hexagonal La2O3, Ni on the La site, charge -1, spin 1, about C3v symmetry, nucleus: La with 7 O at 2.35 to 2.82 Å, 5.38 Å from the atom with the most spin; DD-PBE0 on HSE06 geometries (remark: hardly checked against measurements for such a metal; the isotropic part lacks core polarization); ¹³⁹La isotropic hyperfine coupling constant: 1.00 MHz; lanthanum-139 axial hyperfine parameter b (with A∥ = a + 2b): 0.39 MHz